Q: What does SCAN give for As4BGa4Sb (Imm2) (remark: doubtful: it includes the strain energy of another functional's geometry)?
A: The formation energy is -0.2 eV/atom.